zinc-blende BP (F-43m) was studied in PBE, where its ρ equals 2.953 g/cc, its average nearest-neighbour interatomic distance equals 1.969 Å, its a-axis lattice constant equals 4.547 Å and its minimum distance from B to any other atom equals 1.969 Å. In experiments on BP (F-43m), the density is 2.97 g/cm³ (cubic, theoretical density) and a = 4.538 Å (sphalerite, 298 K, low-temperature form).
Within PBEsol, tetragonal ordered In0.75Ga0.25S (I422) is found to have a ρ of 4.886 g/cc, an average nearest-neighbour interatomic distance of 2.671 Å, an a-axis lattice constant of 7.532 Å, a cell length c of 6.500 Å and an average nearest-neighbor distance at the 2-coordinate S site of 2.489 Å.
Within PBE, orthorhombic PtNiSi2 (Pmc21) is found to have a ρ of 9.350 g/cc, an average nearest-neighbour interatomic distance of 2.338 Å, an a-axis lattice constant of 3.477 Å, a unit cell dimension b of 5.855 Å, a cell length c of 5.407 Å and an average nearest-neighbor distance at the 10-coordinate Pt site of 2.645 Å.
Within PBEsol, Tl2PbSe3 (C2/m) is found to have a ρ of 8.766 g/cc, an average nearest-neighbour interatomic distance of 2.938 Å, an a-axis lattice constant of 13.44 Å, a unit cell dimension b of 5.877 Å, a cell length c of 8.663 Å and a conventional-cell β of 109.2 deg.
trigonal Zr3Ta3C4Ge2 (P3m1) was studied in rev-vdW-DF2, where its ρ equals 7.976 g/cc, its average nearest-neighbour interatomic distance equals 2.174 Å, its a-axis lattice constant equals 3.400 Å, its cell length c equals 21.00 Å and its d_avg (Zr site to first-shell neighbours) equals 2.148 Å.
orthorhombic SbBiO4 (Cmcm) was studied in LDA, where its ρ equals 8.149 g/cc, its a-axis lattice constant equals 3.929 Å and its cell length c equals 5.490 Å.
cubic La2RuTiO6 (Fm-3m) was studied in LDA, where its ρ equals 7.439 g/cc, its average nearest-neighbour interatomic distance equals 2.079 Å, its a-axis lattice constant equals 7.757 Å and its average nearest-neighbor distance at the 6-coordinate Ti site equals 1.905 Å.
Within PBEsol, TiCoAl2 (Pmn21) is found to have a ρ of 4.910 g/cc, an average nearest-neighbour interatomic distance of 2.583 Å, an a-axis lattice constant of 4.249 Å, a unit cell dimension b of 4.714 Å, a cell length c of 5.429 Å and an average nearest-neighbor distance at the 12-coordinate Co site of 2.668 Å.
Within PBEsol, HfZrGe2N4 (Pmm2) is found to have a ρ of 7.909 g/cc, an average nearest-neighbour interatomic distance of 2.227 Å, an a-axis lattice constant of 3.029 Å, a unit cell dimension b of 5.800 Å, a cell length c of 5.629 Å and an average nearest-neighbor distance at the 6-coordinate Ge site of 2.453 Å.
Within PBE+D3(BJ), monoclinic TiPtS4 (P2/m) is found to have a ρ of 5.652 g/cc, an average nearest-neighbour interatomic distance of 2.405 Å, an a-axis lattice constant of 5.444 Å, a unit cell dimension b of 3.477 Å, a cell length c of 5.764 Å and a conventional-cell β of 91.81 deg.
YSc3AlN5 (Cm) was studied in PBEsol, where its ρ equals 4.701 g/cc, its average nearest-neighbour interatomic distance equals 2.166 Å, its a-axis lattice constant equals 10.52 Å, its unit cell dimension b equals 3.177 Å, its cell length c equals 7.781 Å and its conventional-cell β equals 119.3 deg.
Within r2SCAN, trigonal Al3As2Sb (P3m1) is found to have a ρ of 3.902 g/cc, an average nearest-neighbour interatomic distance of 2.492 Å, an a-axis lattice constant of 4.132 Å, a cell length c of 10.15 Å and an average nearest-neighbor distance at the 4-coordinate Al site of 2.534 Å.
Mo2Se3Te (P3m1) was studied in PBE+D3(BJ), where its ρ equals 7.417 g/cc, its average nearest-neighbour interatomic distance equals 2.562 Å, its a-axis lattice constant equals 3.331 Å, its cell length c equals 12.96 Å and its average nearest-neighbor distance at the 6-coordinate Mo site equals 2.577 Å.
Within PBE, tetragonal Cu6AuSn (P4/mmm) is found to have a ρ of 10.21 g/cc, an average nearest-neighbour interatomic distance of 2.697 Å, an a-axis lattice constant of 3.867 Å, a cell length c of 7.580 Å and an average nearest-neighbor distance at the 12-coordinate Au site of 2.702 Å.
Within PBE, Rb2TeI6 (Fm-3m) is found to have a ρ of 4.154 g/cc, an average nearest-neighbour interatomic distance of 3.246 Å, an a-axis lattice constant of 11.92 Å and a d_avg (I site to first-shell neighbours) of 2.969 Å.
Within PBEsol, monoclinic Ag3In4Sn (Pm) is found to have a ρ of 8.420 g/cc, an average nearest-neighbour interatomic distance of 2.857 Å, an a-axis lattice constant of 5.448 Å, a unit cell dimension b of 4.523 Å, a cell length c of 7.238 Å and a conventional-cell β of 94.59 deg.